DFT results

Calculations on orthorhombic YCu2Zn in Pnma, No. 62 with r2SCAN yield a dNN(Cu–Cu) of 2.49 angstrom, a Cu–Zn nearest-neighbor distance of 2.51 angstrom and an Y–Cu nearest-neighbor distance of 2.72 angstrom.